First-principles data

Compound; Symmetry; Theory; Remark; E_form [eV atom⁻¹]
Co₃SSe₂; P4/nmm; LDA; doubtful; -0.4
PtGe4STe4; Cm; rVV10; -; -0.1